Simulation summary

elementary step cyclo[CH(SiCl2)CHCHCHCH]* → cyclo[CH(SiCl)CHCHCHCH]* + Cl* on the Co/Si-terminated CoSi(100) surface | harmonic transition-state theory on RPBE//rev-vdW-DF2 | base-10 logarithm of the forward reaction rate constant in s⁻¹ at 200 °C 7.9 | base-10 logarithm of the forward reaction rate constant in s⁻¹ at 300 °C 8.6 | base-10 logarithm of the forward reaction rate constant in s⁻¹ at 400 °C 9.1 | common logarithm of the rate constant of the back reaction in s⁻¹ per site, at 300 °C and unit coverages 8.6